Simulation summary

AlBN2 [P-4m2, no. 115], (110) biaxial strain, ε = +3% by GGA-PBEsol → out-of-plane strain normal to (110) -2.711 %
CuThPO [P4/nmm, no. 129], (110) biaxial strain, ε = -1% by r²SCAN → out-of-plane strain normal to (110) 0.824 %
Al5FeHf [P4/mmm, no. 123], (110) biaxial strain, ε = -2.4% by r²SCAN → out-of-plane strain normal to (110) 1.823 %
Pd8Mn [I4/mmm, no. 139], (110) biaxial strain, ε = -1.5% by r²SCAN → out-of-plane strain normal to (110) 2.053 %